DFT results

The recoil ejection of N from the surface of (110) surface of molybdenum, initially bare, with 14.3 nitrogen atoms added per square nanometer (individual trajectory of nitrogen recoiling perpendicularly outward from the very top of the slab, initial kinetic energy 8.372 eV, 2 N–Mo bonds to the surface, 0 K, 0.84 nm² cell) was studied in r2SCAN molecular dynamics, where its peak retarding force on the recoiling nitrogen atom equals 6.03 eV/Å, its N rise at F_max equals 0.71 Å, its polar angle of the outgoing velocity as the N comes free equals 40 deg, its lateral translational energy of N upon detachment from the surface equals 0.50 eV, its E_kin of the slab at the instant the ejected N clears the surface equals 0.27 eV and its largest slab-atom displacement at the moment the ejected N comes clear equals 0.27 Å.